Computed values

Ti6Al2O (space group P-3m1, #164) (at 3 gigapascals) was studied in WC, where its reflectance at 589 nm equals 55.32 %, its n at 589 nm equals 3.052, its 589 nm extinction coefficient equals 3.302, its n at 193 nm equals 1.559 and its 193 nm extinction coefficient equals 1.916. Cu3PO4 (space group P-43m) was studied in LAK, where its reflectance at 589 nm equals 12.61 %, its n at 589 nm equals 2.066, its 589 nm extinction coefficient equals 0.238, its n at 193 nm equals 1.968 and its 193 nm extinction coefficient equals 0.733. URh2Si2 (space group P4/nmm, #129) was studied in PBEsol, where its reflectance at 589 nm equals 56.81 %, its n at 589 nm equals 2.892, its 589 nm extinction coefficient equals 3.412, its n at 193 nm equals 2.059, its 193 nm extinction coefficient equals 1.882 and its lowest zone-centre optic mode frequency (negative when imaginary) equals 53.74 cm^-1. Sc4AlInSi4 (space group P4/m) (+2.25% shear strain between [110] and [001]) was studied in PBEsol, where its reflectance at 589 nm equals 52.92 %, its n at 589 nm equals 3.973, its 589 nm extinction coefficient equals 3.004, its n at 193 nm equals 1.433 and its 193 nm extinction coefficient equals 2.661. V2Ni5Pd5 (space group Pmmm) was studied in r2SCAN, where its reflectance at 589 nm equals 71.80 %, its n at 589 nm equals 3.135, its 589 nm extinction coefficient equals 5.232, its n at 193 nm equals 1.076 and its 193 nm extinction coefficient equals 1.967. ScCdGa (space group P-6m2, #187) (using the ScAgGa cell parameters) was studied in r2SCAN, where its reflectance at 589 nm equals 48.05 %, its n at 589 nm equals 3.032, its 589 nm extinction coefficient equals 2.662, its n at 193 nm equals 0.842 and its 193 nm extinction coefficient equals 2.303. Within r2SCAN, PdSb (space group Cmcm, #63) is found to have a reflectance at 589 nm of 73.53 %, a n at 589 nm of 1.679, a 589 nm extinction coefficient of 4.265, a n at 193 nm of 1.330 and a 193 nm extinction coefficient of 2.019. Within r2SCAN, HfSn2 (space group Cmcm, #63) is found to have a reflectance at 589 nm of 55.55 %, a n at 589 nm of 3.968, a 589 nm extinction coefficient of 3.321, a n at 193 nm of 1.050 and a 193 nm extinction coefficient of 2.799. CV2 (space group Pbcn) (at 2.5 GPa) was studied in PBEsol, where its reflectance at 589 nm equals 58.11 %, its n at 589 nm equals 3.646, its 589 nm extinction coefficient equals 3.637, its n at 193 nm equals 1.890 and its 193 nm extinction coefficient equals 2.882. TaNiGe (space group P4/nmm, #129) was studied in PBEsol, where its reflectance at 589 nm equals 51.26 %, its n at 589 nm equals 3.843, its 589 nm extinction coefficient equals 2.843, its n at 193 nm equals 1.946 and its 193 nm extinction coefficient equals 2.286. Within r2SCAN, In3GaAl2PN5 (space group Cm, #8) is found to have a reflectance at 589 nm of 22.13 %, a n at 589 nm of 2.767, a 589 nm extinction coefficient of 0.149, a n at 193 nm of 2.349 and a 193 nm extinction coefficient of 1.700. Ag6ZnGa (space group P-6m2, #187) (at 9 gigapascals) was studied in EV93, where its reflectance at 589 nm equals 81.51 %, its n at 589 nm equals 0.932, its 589 nm extinction coefficient equals 4.054, its n at 193 nm equals 1.091 and its 193 nm extinction coefficient equals 1.457. WAlSe4 (space group C2/m, #12) was studied in r2SCAN, where its reflectance at 589 nm equals 41.35 %, its 589 nm extinction coefficient equals 2.109, its n at 193 nm equals 2.017 and its 193 nm extinction coefficient equals 2.023. Within SCAN, Cd3SbBr3 (space group Pm-3m, #221) (-3.6% isotropic strain within the (111) plane) is found to have a reflectance at 589 nm of 26.11 %, a n at 589 nm of 2.792, a 589 nm extinction coefficient of 0.858, a n at 193 nm of 1.457 and a 193 nm extinction coefficient of 1.263. hexagonal NbB2 was studied in AM05, where its reflectance at 589 nm equals 72.00 %, its n at 589 nm equals 1.991, its 589 nm extinction coefficient equals 4.415, its n at 193 nm equals 2.470 and its 193 nm extinction coefficient equals 2.196. YAgCuSn (space group F-43m) (on the lattice of YAgCuPb) was studied in PBEsol, where its reflectance at 589 nm equals 62.79 %, its n at 589 nm equals 2.760, its 589 nm extinction coefficient equals 3.941, its n at 193 nm equals 0.997 and its 193 nm extinction coefficient equals 1.967. Ga3Al3N4Sb2 (space group P3m1, #156) was studied in PBEsol (remark: doubtful), where its reflectance at 589 nm equals 64.50 %, its n at 589 nm equals 1.209, its 589 nm extinction coefficient equals 2.957 and its 193 nm extinction coefficient equals 1.600. CaIrAu (space group Imma, #74) was studied in r2SCAN, where its reflectance at 589 nm equals 57.64 %, its n at 589 nm equals 2.655, its 589 nm extinction coefficient equals 3.422, its n at 193 nm equals 1.486 and its 193 nm extinction coefficient equals 1.233. Within GAM, Al6N2P3As (space group P3m1) is found to have a reflectance at 589 nm of 24.58 %, a n at 589 nm of 2.962, a 589 nm extinction coefficient of 0.110, a n at 193 nm of 1.841 and a 193 nm extinction coefficient of 2.514. Within r2SCAN, MoSe3 (space group Imma, #74) is found to have a reflectance at 589 nm of 45.11 %, a n at 589 nm of 2.535, a 589 nm extinction coefficient of 2.445, a n at 193 nm of 1.645 and a 193 nm extinction coefficient of 1.346. Mn5MoSi2 (space group P-4m2) was studied in r2SCAN (remark: doubtful), where its reflectance at 589 nm equals 59.12 %, its n at 589 nm equals 3.660, its 589 nm extinction coefficient equals 3.754, its n at 193 nm equals 1.619 and its 193 nm extinction coefficient equals 2.154. Within PBEsol, TaMnNi5Rh (space group Pmmm, #47) (-0.8% uniaxial deformation along [010]) is found to have a reflectance at 589 nm of 64.46 %, a n at 589 nm of 4.292, a 589 nm extinction coefficient of 4.505, a n at 193 nm of 1.065 and a 193 nm extinction coefficient of 2.194. Sc2Cu (space group I4/mmm, #139) was studied in r2SCAN, where its reflectance at 589 nm equals 54.39 %, its n at 589 nm equals 1.642, its 589 nm extinction coefficient equals 2.724, its n at 193 nm equals 1.318 and its 193 nm extinction coefficient equals 1.641. Within r2SCAN, Sr3PbSn2O9 (space group P-3m1) is found to have a reflectance at 589 nm of 13.87 %, a n at 589 nm of 2.166, a 589 nm extinction coefficient of 0.190, a n at 193 nm of 2.640 and a 193 nm extinction coefficient of 0.623. Cu2O (space group Imma, #74) was studied in PBEsol, where its reflectance at 589 nm equals 35.81 %, its n at 589 nm equals 3.535, its 589 nm extinction coefficient equals 1.210, its n at 193 nm equals 1.449 and its 193 nm extinction coefficient equals 1.118. Experiment gives Cu2O (cuprite, Pn-3m) a refractive index of 2.849 (at 671 nm). Au6Al (space group R-3, #148) (at 5 gigapascals) was studied in PBEsol, where its reflectance at 589 nm equals 76.14 %, its 589 nm extinction coefficient equals 3.454, its n at 193 nm equals 1.542 and its 193 nm extinction coefficient equals 1.625. Ta4FeP (space group P4/mcc) (+2.4% biaxial strain in the (001) plane, other dimensions held) was studied in r2SCAN, where its reflectance at 589 nm equals 55.57 %, its n at 589 nm equals 4.423, its 589 nm extinction coefficient equals 3.227, its n at 193 nm equals 1.885 and its 193 nm extinction coefficient equals 2.566. Within r2SCAN-L, PdNi2B (space group Cmcm, #63) (+1% isotropic strain within the (001) plane) is found to have a reflectance at 589 nm of 63.49 %, a n at 589 nm of 2.173, a 589 nm extinction coefficient of 3.707, a n at 193 nm of 1.445 and a 193 nm extinction coefficient of 1.787. Within LDA, SnPbSeTe (space group P4/nmm, #129) is found to have a reflectance at 589 nm of 65.53 %, a n at 589 nm of 4.691, a 589 nm extinction coefficient of 4.696, a n at 193 nm of 1.260 and a 193 nm extinction coefficient of 1.686. Rb2AgYF6 (space group Fm-3m, #225) was studied in DD-r2SCANH, where its reflectance at 589 nm equals 2.660 %, its n at 589 nm equals 1.390, its 589 nm extinction coefficient equals 0.000, its n at 193 nm equals 1.438 and its 193 nm extinction coefficient equals 0.000. Ru2NiAl3 (space group P4/mmm, #123) was studied in optPBE-vdW, where its reflectance at 589 nm equals 45.04 %, its n at 589 nm equals 2.487, its 589 nm extinction coefficient equals 2.438, its n at 193 nm equals 2.385 and its 193 nm extinction coefficient equals 2.020. Within SG4, Ta4NbGa3 (space group I4/mmm) is found to have a reflectance at 589 nm of 57.06 %, a n at 589 nm of 3.438, a n at 193 nm of 1.820 and a 193 nm extinction coefficient of 2.472.